First-principles data

transition-state theory on rev-vdW-DF2//r2SCAN+rVV10 (no better than guessing on published processes) run on bare TiN(100) vs. a-SiO2, σ(OH) = 4.1 nm⁻², initial uptake of bis(ethylbenzene)molybdenum after the inhibitor (dimethylamino)trimethylsilane (100 Pa; a layer with a one-molecule gap in each cell wherever it stays), under 10 Pa of precursor (remark: this method missed its lab check on sticking probabilities; first steps on ideal surfaces, not a film's selectivity; one patch of a glass that a learned potential made; the slab has a lower form; this approach missed its lab check on selectivity; uptake on SiO2 is rough; uptake on TiN(100) may be too high) finished: log10 of the uptake rate on TiN(100) over that on SiO2 at 150 °C = 20.7, log10 of the uptake rate on TiN(100) over that on SiO2 at 250 °C = 16.7